First-principles data

Crystal  Case  Theory  Conduction band minimum below the vacuum level [eV]
indium sulfide (InS)  isolated sheet  SCAN  4.41